First-principles data

| Formula | Space group | Theory | Result |
|---|---|---|---|
| InAu<sub>3</sub>Ag | P2<sub>1</sub>/m, monoclinic | r2SCAN | shortest Au–In bond length 2.85 Å; shortest Ag–Au bond length 2.87 Å |
| Al<sub>4</sub>InCu<sub>3</sub>La<sub>2</sub> | P-4m2, tetragonal | r2SCAN | reflectivity at 450 nm 55 %; reflectivity at 550 nm 53 %; reflectivity at 633 nm 51 %; reflectivity at 650 nm 50 % |
| PtNi<sub>3</sub>Tl<sub>2</sub>Se<sub>6</sub> | P-3m1, trigonal | r2SCAN | non-SOC r2SCAN band gap 0.15 eV |
| Hf5Co6Al | Immm | r2SCAN | calculated energy band gap 0.00 eV |
| SrMg2GaGe | I4mm | r2SCAN | shortest Ga–Ge bond length 2.53 Å; shortest Mg–Ge bond length 2.78 Å; shortest Sr–Ge bond length 3.41 Å |
| AlNiMg<sub>30</sub>O<sub>32</sub> | P4/mmm, tetragonal | r2SCAN+U | E<sub>hull</sub> 42 meV atom⁻¹; density 3.71 g/cm^3 |
| Al<sub>2</sub>MgBaSi | Imm2, orthorhombic | r2SCAN | unscreened Drude ħω_p 2.51 eV; lowest bare plasma energy over all polarisations 1.96 eV; lowest-energy plasmon 11.99 eV; solar absorptance at zero transmittance 47 %; fraction of daylight transmitted by a 10-nm-thick film 21 %; spectral width of the hyperbolic regime 0.00 eV |
| Cu2ZnGeTe4 | I-42m | r2SCAN+rVV10 | electric field gradient V<sub>zz</sub> at Cu -0.92 ×10²¹ V/m²; η<sub>Q</sub>(Cu) 0.00; absolute value of the nuclear quadrupole coupling constant of copper 4.91 MHz; highest pure quadrupole resonance frequency of copper 2.45 MHz; electric field gradient V<sub>zz</sub> at Zn 0.62 ×10²¹ V/m²; η<sub>Q</sub>(Zn) 0.00 |
| Pt<sub>8</sub>NiLa<sub>2</sub>Ca | R-3m, rhombohedral | r2SCAN | average volume of calcium atoms by Bader partitioning 13.6 Å³; average volume of lanthanum atoms by Bader partitioning 19.2 Å³; average volume of nickel atoms by Bader partitioning 12.7 Å³; average volume of platinum atoms by Bader partitioning 20.0 Å³ |
| MgCr<sub>2</sub>O<sub>10</sub>P<sub>2</sub> | P1, triclinic | r2SCAN+U | average volume per atom 11.0 A^3/atom |
| orthorhombic yttrium molybdate | Pbcn, orthorhombic | r2SCAN shifted to the HSE06 gap | threshold energy for direct absorption of 1 per micrometer 5.57 eV; calculated energy difference ΔE (absorption onset minus band gap) 0.10 eV; threshold energy for direct absorption of 10 per micrometer 5.75 eV; linear absorption coefficient (direct transitions, 589 nm) 0.00 per μm; η<sub>max</sub> of an ideal 0.5 μm thick solar cell (direct transitions only) 0.0 % |
| Ga<sub>2</sub>AgPtCa | P4/nmm, tetragonal | r2SCAN | shortest Pt–Ga bond length 2.45 Å; shortest Ag–Ga bond length 2.65 Å; shortest Ca–Pt bond length 3.24 Å |